Calculated properties

Sn2Ge7Si3 (P3m1), +1.5% shear strain between [1-100] and [11-20]; r2SCAN; strain-induced change in total energy: 0.743 meV atom⁻¹; shear stress τ: 0.683 GPa
antiperovskite La3InO (Pm-3m), +1.5% uniaxial strain along [110]; SevenNet-l3i5 (machine-learned potential); strain-induced change in total energy: 0.859 meV atom⁻¹; tension-positive uniaxial stress: 0.681 GPa